Compound, System, Method, Remark, Result
reaction Co(tmeda)Cl2* + Si* → Co(tmeda)Cl* + SiCl* on Si-terminated CoSi2(111), tmeda: tetramethylethylenediamine, harmonic transition-state theory on RPBE//rev-vdW-DF2, "only an estimate, as no saddle converged", "log10 of the forward rate constant in s⁻¹ at 200 °C, per site at unit coverages 3.3; log10 of the forward rate constant in s⁻¹ at 300 °C, per site at unit coverages 4.6; log10 of the forward rate constant in s⁻¹ at 400 °C, per site at unit coverages 5.5; base-10 logarithm of the per-site reverse rate constant in s⁻¹ at 300 °C and unit coverages -0.4"
bimolecular surface step from Al(N(CH3)2)2* + TiF4* to Al(N(CH3)2)2F* + TiF3* on Al3Ti(110) terminated by Al atoms, -, harmonic transition-state theory on r2SCAN+rVV10//rev-vdW-DF2, the same calculation in rev-vdW-DF2 missed its lab check on barriers, "log10 of the forward rate constant in s⁻¹ at 200 °C, per site at unit coverages 6.5; log10 of the forward rate constant in s⁻¹ at 300 °C, per site at unit coverages 7.6; log10 of the forward rate constant in s⁻¹ at 400 °C, per site at unit coverages 8.4"
H2* → 2 H* on Cu(111), -, harmonic transition-state theory on optB88-vdW//rev-vdW-DF2, the same calculation in rev-vdW-DF2 missed its lab check on barriers, "log10(k1/s⁻¹), forward step, T = 200 °C 3.5; log10(k1/s⁻¹), forward step, T = 300 °C 4.6; log10(k1/s⁻¹), forward step, T = 400 °C 5.3; base-10 logarithm of the per-site reverse rate constant in s⁻¹ at 300 °C and unit coverages 6.0; log10 γ at 300 °C, γ = reaction probability per gas-surface collision -6.5"
CH3N(ads) → CH3(ads) + N(ads) on Ni-terminated δ-Ni2Si(100) (axes b < a < c), -, harmonic transition-state theory on r2SCAN+rVV10//rev-vdW-DF2, the same calculation in rev-vdW-DF2 missed its lab check on barriers, "log10(k1/s⁻¹), forward step, T = 200 °C -1.0; log10(k1/s⁻¹), forward step, T = 300 °C 1.5; log10(k1/s⁻¹), forward step, T = 400 °C 3.3; base-10 logarithm of the per-site reverse rate constant in s⁻¹ at 300 °C and unit coverages 2.5"
surface step Ru(CH₃)Cl₃* + H* ⟶ RuCl₃* + CH₄* on RuAl(100) terminated by Al, -, harmonic transition-state theory on optB88-vdW//rev-vdW-DF2, the same calculation in rev-vdW-DF2 missed its lab check on barriers, "log10 of the forward rate constant in s⁻¹ at 200 °C, per site at unit coverages 4.7; log10 of the forward rate constant in s⁻¹ at 300 °C, per site at unit coverages 6.3; log10 of the forward rate constant in s⁻¹ at 400 °C, per site at unit coverages 7.3"
SiClF(a) → SiCl(a) + F(a) on the (110) face of CsCl-prototype RuSi terminated by both Ru and Si, -, harmonic transition-state theory on r2SCAN+rVV10//rev-vdW-DF2, the same calculation in rev-vdW-DF2 missed its lab check on barriers, "log10(k1/s⁻¹), forward step, T = 200 °C 3.5; log10(k1/s⁻¹), forward step, T = 300 °C 5.1; log10(k1/s⁻¹), forward step, T = 400 °C 6.2; base-10 logarithm of the per-site reverse rate constant in s⁻¹ at 300 °C and unit coverages 11.6"
N2* → 2 N* on Ru(10-11), -, harmonic transition-state theory on RPBE//rev-vdW-DF2, -, "log10(k1/s⁻¹), forward step, T = 200 °C 4.2; log10(k1/s⁻¹), forward step, T = 300 °C 5.8; log10(k1/s⁻¹), forward step, T = 400 °C 6.9; base-10 logarithm of the per-site reverse rate constant in s⁻¹ at 300 °C and unit coverages -6.3; log10 γ at 300 °C, γ = reaction probability per gas-surface collision -10.3"
BF(a) + H(a) → HF(a) + B(a) on Mo(111), -, harmonic transition-state theory on optB88-vdW//rev-vdW-DF2, "the same calculation in rev-vdW-DF2 missed its lab check on barriers; only an estimate, as no saddle converged", "log10 of the forward rate constant in s⁻¹ at 200 °C, per site at unit coverages -5.4; log10 of the forward rate constant in s⁻¹ at 300 °C, per site at unit coverages -2.3; log10 of the forward rate constant in s⁻¹ at 400 °C, per site at unit coverages -0.1; base-10 logarithm of the per-site reverse rate constant in s⁻¹ at 300 °C and unit coverages 10.4"
decomposition of CHOH* to HCO* and H* on the Sc/Si-terminated (010) surface of ScSi indexed with c < a < b, -, harmonic transition-state theory on optB88-vdW//rev-vdW-DF2, the same calculation in rev-vdW-DF2 missed its lab check on barriers; the program warned about an electronic state, "log10(k1/s⁻¹), forward step, T = 200 °C 8.7; log10(k1/s⁻¹), forward step, T = 300 °C 9.6; log10(k1/s⁻¹), forward step, T = 400 °C 10.1; base-10 logarithm of the per-site reverse rate constant in s⁻¹ at 300 °C and unit coverages -4.2"
reaction Sc(Me-amd)3* + H* → Sc(Me-amd)2* + HMe-amd* on Al/Sc-terminated Al3Sc(111), "HMe-amd: N,N'-dimethylacetamidine, Me-amd: N,N'-dimethylacetamidinate", harmonic transition-state theory on optB88-vdW//rev-vdW-DF2, "the same calculation in rev-vdW-DF2 missed its lab check on barriers; the saddle is only one stage's, and another may be higher; DFT didn't follow the whole path", "log10 of the forward rate constant in s⁻¹ at 200 °C, per site at unit coverages -0.7; log10 of the forward rate constant in s⁻¹ at 300 °C, per site at unit coverages 1.8; log10 of the forward rate constant in s⁻¹ at 400 °C, per site at unit coverages 3.6; base-10 logarithm of the per-site reverse rate constant in s⁻¹ at 300 °C and unit coverages 5.6"
the reaction H2* + I* → HI* + H* on Si-terminated TaSi2(10-12), -, harmonic transition-state theory on r2SCAN+rVV10//rev-vdW-DF2, the same calculation in rev-vdW-DF2 missed its lab check on barriers; the surface itself rearranges, "log10 of the forward rate constant in s⁻¹ at 200 °C, per site at unit coverages -3.8; log10 of the forward rate constant in s⁻¹ at 300 °C, per site at unit coverages -1.4; log10 of the forward rate constant in s⁻¹ at 400 °C, per site at unit coverages 0.2"
dissociation of adsorbed acac into adsorbed CH3C(O)CC(CH3)O and H on Ir(111), acac: acetylacetonate, harmonic transition-state theory on RPBE//rev-vdW-DF2, -, "log10(k1/s⁻¹), forward step, T = 200 °C 11.2; log10(k1/s⁻¹), forward step, T = 300 °C 11.7; log10(k1/s⁻¹), forward step, T = 400 °C 12.0; base-10 logarithm of the per-site reverse rate constant in s⁻¹ at 300 °C and unit coverages 5.9"
CH3NC(CH2)NCH3* decomposition to CH3NCCH2* + CH3N* on an Si-terminated IrSi(011) slab with axes labelled so that b < a < c, -, harmonic transition-state theory on r2SCAN+rVV10//rev-vdW-DF2, the same calculation in rev-vdW-DF2 missed its lab check on barriers, "log10(k1/s⁻¹), forward step, T = 200 °C 1.7; log10(k1/s⁻¹), forward step, T = 300 °C 3.7; log10(k1/s⁻¹), forward step, T = 400 °C 5.1; base-10 logarithm of the per-site reverse rate constant in s⁻¹ at 300 °C and unit coverages 3.9"
bond scission of adsorbed CHNH2 that gives NH2* and CH* on Si-terminated C54-type TiSi2(111), -, harmonic transition-state theory on RPBE//rev-vdW-DF2, -, "log10(k1/s⁻¹), forward step, T = 200 °C 1.6; log10(k1/s⁻¹), forward step, T = 300 °C 3.6; log10(k1/s⁻¹), forward step, T = 400 °C 5.0; base-10 logarithm of the per-site reverse rate constant in s⁻¹ at 300 °C and unit coverages -4.1"
reaction Rh(MeCp)* + H* → Rh* + MeCpH* on Rh(211), MeCpH: 1-methylcyclopentadiene, harmonic transition-state theory on RPBE//rev-vdW-DF2, "the saddle is only one stage's, and another may be higher; the barrier may be too low, as DFT didn't follow the whole path; DFT didn't follow the whole path", "log10 of the forward rate constant in s⁻¹ at 200 °C, per site at unit coverages -6.1; log10 of the forward rate constant in s⁻¹ at 300 °C, per site at unit coverages -2.9; log10 of the forward rate constant in s⁻¹ at 400 °C, per site at unit coverages -0.7; base-10 logarithm of the per-site reverse rate constant in s⁻¹ at 300 °C and unit coverages 1.0"
dissociation of adsorbed SiHCl2 into SiHCl* and Cl* on Si-terminated NbSi2(10-12), -, harmonic transition-state theory on rev-vdW-DF2, this method missed its lab check on barriers, "log10(k1/s⁻¹), forward step, T = 200 °C 11.5; log10(k1/s⁻¹), forward step, T = 300 °C 11.6; log10(k1/s⁻¹), forward step, T = 400 °C 11.7; base-10 logarithm of the per-site reverse rate constant in s⁻¹ at 300 °C and unit coverages 5.6"